Computed values

When monoclinic InAlGa2P3Sb [Pm, No. 6] is calculated with MACE-MPA-0+D3(BJ) (machine-learned potential), the isotropic aggregate VP is 5.183 km/s, the shear sound speed (polycrystalline) is 2.702 km/s and the elastic-constant Debye temperature TD is 314.1 K.
We ran PBEsol on a film with its surfaces parallel to the (110) planes of IrCu (t_film ≈ 8 Å, surface ∥ parent {110}_tet, Ru replacing the outermost Cu) and found that its mean nearest-neighbour distance is 2.518 Å, its vertical distance between the top and bottom atoms is 5.794 Å and its minimum distance d_min from a substitution site to any atom in the rest of the slab is 2.539 Å.